We ran B2GP-PLYP-D3(BJ)//ωB97X-D3(BJ) on the gas-phase dissociative electron attachment e⁻ + AsCl2(OiPr) → AsCl(OiPr)⁻ + Cl (remark: not checked against measurements) and found that its thermochemical threshold at 0 K is 2.07 eV.
We ran r2SCAN on a Zn atom (bonded to 4 O; 3.78 Å from the defect) at an O vacancy holding one H (charge -1; as H on metal; the missing O was bonded to 1 In, 1 Ga and 2 Zn; nearest metals Ga at 1.5 Å, Zn at 1.9 Å, In at 2.0 Å, Zn at 2.7 Å and Zn at 2.8 Å) in In-Ga-Zn oxide (amorphous, 5:1:6 metal atomic ratio) (remark: not checked against measurements; a learned potential made the glass; it may ionize in a larger cell; metals trap two of the electrons, and in HSE06 such forms are almost never as stable as charge +1; without the cell's charged background, about 0.2 eV higher per unit of positive charge; with the core hole its sign may differ) and found that its Zn 1s binding energy shift without final-state effects, relative to the Zn average in the defect-free film is 0.47 eV and its initial-state Zn 1s core-level shift (CLS) from the same atom's binding energy in the pristine structure is 0.23 eV.
We ran r²SCAN ΔSCF on r²SCAN+rVV10 geometries on a surface W atom (bonded to H and 10 W, and to O of the adsorbate; 0.1 Å above the adsorbate-free surface's top heavy atom) beside the adsorbed product of the step OH* → O* + H* (earlier: OH is adsorbed alone) on adsorbate-free W(110) (coverage 0.88 per nm²) (remark: its lab check passed, but had no case like this; the product may have lower forms) and found that its W 4f7/2 BE (vs. E_F, one-point calibration to experiment) is 31.54 eV, its ΔBE(W 4f7/2) vs. the substrate peak is 0.15 eV, its W 4f7/2 initial-state shift vs. the substrate line is 0.29 eV and its final-state (screening) contribution to the W 4f7/2 binding energy shift from the substrate line is -0.14 eV.
When an O atom (bonded to 1 S at 1.71 Å, 1 Al at 1.84 Å and 1 In at 2.15 Å; bonded to the added S; at the interface) at an O vacancy with added S (charge +2; 0.7 Å into the amorphous InGaZnO4 from the interface) in a stack of amorphous InGaZnO4 with an amorphous Al2O3 overlayer is calculated with HSE06 ΔSCF (remark: atoms' shifts narrowly missed their lab check; one small model of the interface; includes a wider rearrangement of the stack; atoms move off their sites), the core-level O 1s binding-energy shift (relative to the mean line inside the atom's own layer without the defect) is 1.57 eV.
We ran r²SCAN+rVV10 on a gain peak (mostly the O-H stretch of OH bonded to Hf) in the infrared difference spectrum (after less before, reacting groups only, field normal to the surface, 20 cm-1 line width) of the step Hf-O-H* + InMe3 → Hf-O-InMe2* + CH4 (earlier: HfCl4 binds at O-H and loses Cl as HCl, then H2O replaces the grafted group's Cl with OH, releasing HCl (three times)) on Q³ α-cristobalite SiO2(101) surface (4.9 SiOH nm⁻²) (1.6 nm² cell) (remark: such values missed their lab check in r2SCAN+rVV10; the product may have lower forms) and found that its harmonic frequency ω is 3855 cm^-1.
When an O atom (bonded to 1 Ga and 2 Zn; to 1 Ga and 3 Zn without the defect; 3.77 Å from the defect) at interstitial H (charge -1; as a hydroxyl; nearest metals Zn at 2.4 Å, Zn at 2.6 Å, Zn at 2.7 Å, Zn at 2.7 Å and Zn at 2.7 Å) in amorphous Ga-Zn oxide (Ga:Zn = 1:5) is calculated with r2SCAN (remark: such values missed their lab check; a learned potential made the glass; metals trap two of the electrons, and in HSE06 such forms are almost never as stable as charge +1; includes a lasting rearrangement of the glass), the ¹⁷O QCC (C_Q) is 4.31 MHz and the asymmetry parameter η of the electric field gradient tensor is 0.43.
We ran harmonic transition-state theory on rev-vdW-DF2 on the reaction Si3H8* → SiH3SiH2SiH2* + H* on Si-terminated MnP-type RhSi(011) (axes b < a < c) precovered with 4.4 PF3 per nm² (1.58 nm² cell) (remark: this method missed its lab check on clean surfaces' barriers; it may split as it lands; the saddle has no imaginary mode on a rigid slab) and found that its log10 of the forward rate constant in s⁻¹ at 200 °C is 10.6, its log10 of the forward rate constant in s⁻¹ at 300 °C is 10.6 and its log10 of the forward rate constant in s⁻¹ at 400 °C is 10.6.
When gaseous MoCpMe(CO)3 (name: tricarbonyl(cyclopentadienyl)(methyl)molybdenum) is calculated with binary-encounter-Bethe (BEB) theory on G0W0 levels//ωB97X-D3(BJ) (remark: not checked against measurements), the 50 eV total electron ionisation (EI) cross-section is 28.2 Å², the 70 eV total electron ionisation (EI) cross-section is 30.1 Å², the 100 eV total electron ionisation (EI) cross-section is 29.6 Å², the 200 eV total electron ionisation (EI) cross-section is 24.0 Å², the 500 eV total electron ionisation (EI) cross-section is 14.3 Å² and the 1000 eV total electron ionisation (EI) cross-section is 8.73 Å².
When an ordered monolayer of the silanetriol C11H26O4Si (O-H* + R-Si(OH)3 → O-Si(OH)2R* + H2O, R = 11-hydroxyundecyl) on 4H-polytype SiC(0001) with every topmost Si atom bearing one OH (4.07 molecules per nm², 1 per cell) is calculated with optB88-vdW on rev-vdW-DF2 geometries (remark: this kind of calculation missed its lab check; on the hexagonally stacked one of this polytype's two terraces; such changes were mostly too negative; the silanes aren't cross-linked; the uncoated slab has two close forms, which differ in work function), the vacuum level shift ΔE_vac on coating, excluding band bending is 0.71 eV.
When the Si_N-Al_Si associate in β-silicon nitride (on the N site with 3 Si neighbours at a mean 1.73 Å, net spin 0 μB at charge +2 and 1 μB at charge +1) is calculated with DD-r²SCAN (remark: it has rearranged away from the named sites; one charge is never the lowest (negative U); such values missed their lab check), the relaxation energy in charge state +2, from the equilibrium geometry of charge state +1 is 1.75 eV, the electron–phonon coupling strength (Huang–Rhys factor) in charge state +2, from the geometry of charge state +1 is 41, the effective vibrational energy ħΩ of the charge +2 state along the +2/+1 configuration coordinate is 39 meV, the relaxation energy in charge state +1, from the equilibrium geometry of charge state +2 is 1.70 eV, the electron–phonon coupling strength (Huang–Rhys factor) in charge state +1, from the geometry of charge state +2 is 52 and the effective vibrational energy ħΩ of the charge +1 state along the +2/+1 configuration coordinate is 29 meV.
We ran RPBE//rev-vdW-DF2 on the reaction Al(N(CH3)2)2* + ZrBr4* → Al(N(CH3)2)2Br* + ZrBr3* on Al-terminated D023-ZrAl3(110) and found that its transition-state energy relative to the separately adsorbed reactants is 0.67 eV.
When hydrogen interstitial (H_i) in a-In-Hf-Zn-O with In:Hf:Zn = 3:1:2 (145-atom sample no. 4) is calculated with HISS + transition-state theory with r²SCAN prefactors (remark: a learned potential made the glass; the activation energy is too high, to judge by measurements on In-Ga-Zn oxides), the log10 diffusion coefficient (cm²/s) of the defect with charge +1 at T = 100 °C is -18.1, the log10 diffusion coefficient (cm²/s) of the defect with charge +1 at T = 200 °C is -14.6, the log10 diffusion coefficient (cm²/s) of the defect with charge +1 at T = 300 °C is -12.3 and the log10 diffusion coefficient (cm²/s) of the defect with charge +1 at T = 400 °C is -10.7.
When C2H6(ads) → C2H5(ads) + H(ads) on the Ir(100) surface is calculated with RPBE//rev-vdW-DF2, the transition-state level on the energy profile, with the gas-phase reactant as zero is 0.74 eV.
We ran HSE06 at r²SCAN's lattice on the F_i-Zn_Ga associate in wurtzite gallium(III) nitride (space group P63mc) (charge 0, C1 symmetry, local vibrational mode: the highest of 2, mainly a stretch of N-F) (remark: the structure may be metastable in r2SCAN; may lie within the host's longitudinal optical band) and found that its harmonic frequency calculated in the 72-atom host supercell with one k-point is 889 cm^-1.
When Ge–Si oxidation by ClO⁻(aq) in SiGe modeled as the Ge(SiH3)2(OH)-SiH3 cluster (3 further explicit waters, etchant at 1 mol/L, an alternative to the lowest path found, one-step oxidation) is calculated with ωB97M-V/SMD//B3LYP-D4 (remark: this method missed its lab check; only the oxidant's O transfer was searched, and its Cl transfer may be much faster; ωB97M-V's barriers for Ge and SiGe are far above those from measured etch rates), the maximum Gibbs energy rise from the reactants or any minimum to a later transition state at 25 °C is 39.2 kJ mol⁻¹.
When an N atom (in C8H24N4Ta; bonded to 2 C and Ta, and to Al of the surface; one of 2 alike) of reacted Ta(NMe2)5 (split into C8H24N4Ta (on Al and N) and C2H6N (on Al)) on pristine AlN (10-10) facet (coverage 0.59 per nm²) is calculated with PBEsol ΔSCF on r²SCAN+rVV10 geometries (remark: not checked against measurements; other products may be lower), the N 1s BE shift, ref. N bonded to 2 C and Ta in gaseous Ta(NMe2)5, averaged over 5 such atoms is 1.23 eV.
When an In atom (bonded to 5 O; to 6 O without the defect; 2.37 Å from the defect) at an O vacancy holding one H (charge +1; as H on metal; the missing O was bonded to 2 In and 2 Zn; nearest metals Zn at 2.0 Å, In at 2.1 Å, In at 2.4 Å, Zn at 2.5 Å and Zn at 3.5 Å) in amorphous In-Ga-Zn oxide (In:Ga:Zn = 2:1:3) is calculated with r2SCAN (remark: such values missed their lab check, which had only other elements; a learned potential made the glass), the ¹¹⁵In NMR quadrupolar coupling parameter C_Q is 207 MHz and the asymmetry parameter η of the electric field gradient tensor is 0.89.
We ran rev-vdW-DF2 on Si2Cl6 on the Ni/Si-terminated (111) surface of NiSi at an initial CO coverage of 6.9 nm⁻² (1.16 nm² cell) (remark: the surface itself rearranges) and found that its net Bader charge of the adsorbate is 0.01 e, its work function shift upon adsorption is -0.28 eV and its highest harmonic wavenumber of the adsorbate is 599 cm^-1.
We ran LDA on perovskite SrZrO3 with 1 Y for Zr and 1 Ta for Zr in 8 formula units (lowest arrangement found, stress-free, space group P-1, pseudocubic axes a ≤ b ≤ c) (remark: the same calculation in PBEsol on the r2SCAN+rVV10 structure missed its lab check) and found that its ion-clamped dielectric constant in the a direction is 4.60, its ion-clamped dielectric constant along b is 4.63 and its optical permittivity ε_∞ along c is 4.64.
We ran r2SCAN on an In atom (bonded to 6 O; 3.95 Å from the defect) at interstitial H (charge +1; as a hydroxyl; nearest metals Zn at 2.5 Å, In at 2.6 Å, In at 2.6 Å, In at 3.3 Å and Zn at 3.4 Å) in amorphous In-Ga-Zn oxide (In:Ga:Zn = 4:1:1) (remark: such values missed their lab check, which had only other elements; a learned potential made the glass; the sign means little, as η is near 1) and found that its ¹¹⁵In NMR quadrupolar coupling parameter C_Q is -149 MHz and its asymmetry parameter η of the electric field gradient tensor is 0.94.
When an O atom (bonded to 1 In, 1 Ga and 1 Zn; 3.44 Å from the defect) at an O vacancy (charge +2; the missing O was bonded to 1 Ga and 2 Zn; nearest metals Zn at 2.4 Å, Zn at 2.5 Å, Ga at 3.0 Å, Zn at 3.1 Å and Ga at 3.3 Å) in In-Ga-Zn oxide (amorphous, 1:1:2 metal atomic ratio) is calculated with LAK on r²SCAN geometries (remark: such values missed their lab check; a learned potential made the glass), the ¹⁷O QCC (C_Q) is 5.48 MHz.
We ran HSE06 on V_O near the interface of an amorphous Al2O3 layer on bixbyite In2O3(001) (0.0 Å into the amorphous Al2O3 from interface 2, at a site bonded to 2 Al + 2 In) (remark: one site in one model; a metastable level; the defect moves or rebonds away from this site; a nearby site is lower; a lower state of another sort isn't counted; not converged with the cell's size; this method missed its lab check; includes rebonding) and found that its vertical level above valence band of bixbyite In2O3 (charge 0 to +1) is 1.28 eV and its ΔQ = (Σ m_i ΔR_i²)^½ between charge states +1 and 0 is 15.8 amu^½ Å.
We ran ωB97M-V/SMD//B3LYP-D4 on the aqueous oxidation of the Si-H bond of Si(OSiH3)(SiH3)2-H (a cluster model of silicon's native oxide) by H2SO5 (3 further explicit waters, etchant at 1 mol/L, its parts already together, one-step oxidation) (remark: this method missed its lab check) and found that its relative electronic energy of the pre-reactive complex (separated reactants set to zero) is -26.6 kJ mol⁻¹, its electronic energy of the transition state relative to the separated reactants (Si-O forms, H-O forms, Si-H breaks, O-O breaks and H transfer) is 88.5 kJ/mol and its ΔE_elec of the product complex vs. separated reactants is -489.1 kJ mol⁻¹.
We ran ωB97M-V//ωB97X-D3(BJ) on the gas-phase ion-pair formation e⁻ + Zr(tBu)(OMe)3 → Zr(tBu)(OMe)2⁺ + OCH3⁻ + e⁻ (remark: not checked against measurements) and found that its thermochemical threshold at 0 K is 8.98 eV.